First-principles data

Q: What does r²SCAN-D4//ωB97X-D3(BJ) give for neutral loss of NiPr2 on electron ionization of gaseous PH2(NiPr2) (products: PH2⁺ + NiPr2 + 2 e⁻) (remark: not checked against measurements)?
A: The thermochemical threshold energy at 0 K is 12.55 eV.

Task: estimate the HSE06-D3(BJ)//r²SCAN+rVV10 result for the reaction BH3(g) → BH2* + H* (dissociative adsorption) at two neighbouring rebonded atoms at a step's foot (bare Ge and bare Ge) on otherwise H-covered Si(001)-(2×1) with SB steps (rebonded) (4.73 nm² slab cell) (remark: r2SCAN+rVV10 missed its lab check on barriers; a higher saddle may lie on the way; the saddle covers only a later part of the step; the saddle covers only part of the step).
Answer: reverse barrier 0.52 eV

Q: What does r2SCAN give for an In_{Si} center in titanium monosilicide (TiSi) [Pnma, #62] (remark: not checked against measurements)?
A: The solution energy (against bulk In and bulk Si) is 2.28 eV.

Q: What does HSE06 give for the (F_{O}–Li_{Ga}) defect complex in β-gallium sesquioxide (charge 0, spin 1/2, on the Ga site with 4 O at a mean 1.84 Å and the O site with 3 Ga at a mean 1.91 Å, about C1 symmetry, nucleus: F with 1 Li at 1.93 Å and 2 Ga at 2.02 to 2.03 Å, part of the defect, 3.01 Å from the atom with the most spin) (remark: in a test radical the isotropic part was over 25% off the all-electron value)?
A: The principal ¹⁹F hyperfine value (smallest in size) is -5.69 MHz, the principal ¹⁹F hyperfine value (middle in size) is -5.88 MHz, the principal ¹⁹F hyperfine value (largest in size) is 8.18 MHz and the core-polarization part of the isotropic ¹⁹F hyperfine coupling is -1.58 MHz.

Task: estimate the HSE06 result for B on Si's site next to N on O's site in Si2N2O [Cmc21] (charge 0, spin 1, about C1 symmetry, nucleus: Si with 4 N at 1.70 to 1.80 Å, 1.8 Å from the atom with the most spin).
Answer: net spin on the atom (in its Voronoi cell) 0.005 electrons, net s spin on the atom (in its PAW sphere) -0.005 electrons, net p spin on the atom (in its PAW sphere) -0.014 electrons and net d spin on the atom (in its PAW sphere) 0.008 electrons

Task: estimate the HSE06 on r²SCAN geometries result for an In atom (bonded to 5 O; 3.57 Å from the defect) at an O vacancy holding two H (charge +2; as one H on metal and a hydroxyl; the missing O was bonded to 2 In and 2 Ga; nearest metals Ga at 1.9 Å, Ga at 2.4 Å, In at 2.5 Å, In at 3.0 Å and In at 3.4 Å) in non-crystalline In–Ga–Zn oxide with [In]:[Ga]:[Zn] = 2:3:1 (remark: such values missed their lab check, which had only other elements; a learned potential made the glass).
Answer: quadrupole coupling C_Q of ¹¹⁵In -212 MHz

Q: What does r²SCAN-D4//ωB97X-D3(BJ) give for the gas-phase ligand exchange RuCl4 + SiH2I2 → RuCl3I + SiH2ClI (remark: not checked against measurements; a ground state's spin is unsure; part of the path wasn't followed, so the barrier may be higher)?
A: The activation enthalpy at 298 K (from separated reactants, singlet path) is 52.8 kJ/mol.

Q: What does G0W0@ωB97X-D3(BJ)//ωB97X-D3(BJ) give for gaseous SiHFCl (name: chlorofluorosilyl radical) (remark: not checked against measurements)?
A: The binding energy of occupied level 7 (counted from the highest, with levels of like energy grouped) is 16.4 eV, the binding energy of occupied level 8 (counted from the highest, with levels of like energy grouped) is 16.7 eV, the binding energy of occupied level 9 (counted from the highest, with levels of like energy grouped) is 19.0 eV, the binding energy of occupied level 10 (counted from the highest, with levels of like energy grouped) is 19.3 eV, the binding energy of occupied level 11 (counted from the highest, with levels of like energy grouped) is 25.9 eV and the binding energy of occupied level 12 (counted from the highest, with levels of like energy grouped) is 37.6 eV.

Task: estimate the PBEsol ΔSCF on HSE06 geometries result for an O atom (bonded to 1 C at 1.45 Å and 1 Al at 1.76 Å with an angle of 138°; 2.4 Å from the defect's centre; 0.6 Å into the amorphous Al2O3 from the interface at the C face (000-1) of 4H-SiC) at an O vacancy (charge 0; 1.8 Å into the amorphous Al2O3 from the interface at the C face (000-1) of 4H-SiC) in a stack of Al2O3 on 4H-SiC(0001) (remark: atoms' shifts narrowly missed their lab check; one small model of the interface).
Answer: core-level O 1s binding-energy shift (relative to the same atom without the defect) 0.21 eV, initial-state part of the O 1s shift (relative to the same atom without the defect) 0.36 eV and final-state (screening) part of the O 1s shift (relative to the same atom without the defect) -0.15 eV

Q: What does HSE06 on r²SCAN geometries give for an H atom (neighbours Zn at 1.62 Å (which has 3 O), Zn at 1.68 Å (3 O); nearest O at 2.57 and 2.81 Å) at an O vacancy holding one H (charge +1; as H on metal; the missing O was bonded to 1 Ga and 2 Zn; nearest metals Zn at 1.7 Å, Zn at 1.8 Å, Ga at 2.9 Å, Zn at 3.0 Å and Zn at 3.5 Å) in amorphous Ga-Zn-O with Ga:Zn = 1:5 (remark: such values missed their lab check, which had only other elements; a learned potential made the glass)?
A: The quadrupole coupling C_Q of ²H is 0.094 MHz and the field-gradient asymmetry η is 0.09.

Task: estimate the r²SCAN molecular dynamics result for one impact of a neutral 15 eV Ar atom on (111) face of copper, initially clean, with 9.1 Cl per nm² added (incident along the normal, aimed at a point 0.1 Å from the highest atom, which is Cl, on a line that passes 0.11 Å from Cl 1.6 Å above the top and 1.10 Å from Cu 0.4 Å below the top, slab at 0 K, depths below the host's highest atom, negative above it) (remark: one trajectory, not a mean).
Answer: gain in potential energy (at 92 fs) 7.72 eV, gain in potential energy (at 118.8 fs) 8.67 eV, gain in potential energy (at 159 fs) 8.89 eV and gain in potential energy (at 520.7 fs) 3.52 eV

Q: What does r2SCAN give for an O atom (bonded to 1 Si at 1.66 Å and 3 Al at 1.96 to 2.05 Å; bonded to the added Si; 3.2 Å into the amorphous Al2O3 from the electrode's outer plane) at Si on Al's site (3.1 Å into the amorphous Al2O3 from the electrode's outer plane) in a stack of W(110)/a-Al2O3/W(110) (+6.2 O/nm²) (remark: one small model of the interface; the stack has a lower, rebuilt form; includes a wider rearrangement of the stack)?
A: The Bader charge of O (ground state) is -1.75 e and the gain of electrons on the atom with a core hole (in the bands within about 1 eV of the Fermi level) is 0.00.

Q: What does G0W0@ωB97X-D3(BJ)//ωB97X-D3(BJ) give for gaseous C5F12 (name: perfluoropentane) (remark: not checked against measurements)?
A: The binding energy of occupied level 12 (counted from the highest, with levels of like energy grouped) is 20.3 eV, the binding energy of occupied level 13 (counted from the highest, with levels of like energy grouped) is 20.7 eV, the binding energy of occupied level 14 (counted from the highest, with levels of like energy grouped) is 21.5 eV, the binding energy of occupied level 15 (counted from the highest, with levels of like energy grouped) is 21.9 eV, the binding energy of occupied level 16 (counted from the highest, with levels of like energy grouped) is 23.1 eV and the binding energy of occupied level 17 (counted from the highest, with levels of like energy grouped) is 23.8 eV.

Q: What does rev-vdW-DF2 give for an adlayer of acac on Ir(100) (1.86 nm² cell, acac: acetylacetonate) (remark: at best metastable in rev-vdW-DF2; lies above a mixture of thinner and denser layers in rev-vdW-DF2)?
A: The work function (3.8 per nm²) is 3.28 eV and the mean Bader charge per adsorbate (3.8 per nm²) is -0.59 e.

Task: estimate the RPBE//r²SCAN+rVV10 result for the reaction Zr(PEt3)* + PEt3(g) → Zr(PEt3)2* at the added Zr atom (originally bonded to 6 F) on β-ZrF4(100) with one extra ZrF4 unit (lateral cell area of 1.54 nm²) (remark: not checked against measurements; a state may be metastable; crowded by its periodic images).
Answer: reaction energy of the ligand's uptake -0.43 eV

Q: What does rev-vdW-DF2 give for SiBrI* scission to SiI* + Br* on Si-terminated ZrSi2 (021) (axis convention c < a < b)?
A: The Br-Si distance in the transition state (breaking bond) is 3.13 Å, the magnitude of the transition state's imaginary frequency (rigid slab) is 25 cm-1, the net Bader charge on the adsorbate in the transition state is -0.82 e and the zero-point correction to the forward barrier is -0.01 eV.